DFT results

orthorhombic B4P3N (Imm2), biaxially strained by +1% in the (010) plane / DD-RSH-CAM / computed E_gap: 0.90 eV
cubic CoFeCrSi (F-43m) / PBEsol+DMFT / computed E_gap: 0.00 eV
cubic PbCs2Br6 (Fm-3m) / r²SCANh / computed E_gap: 1.29 eV
monoclinic NbTaAsSb (Pc) / HSE06 / computed E_gap: 0.00 eV
cubic CdSr2H6 (Fm-3m) / GW (G₀W₀@r²SCAN) / computed E_gap: 2.71 eV
monoclinic Co3KCs2Se6 (C2/m) / vdW-DF / computed E_gap: 0.57 eV
trigonal PtAs (P-3m1) / HSE06 / computed E_gap: 0.00 eV
tetragonal Cd2BeS3 (I-4m2) / HSE06 / computed E_gap: 2.72 eV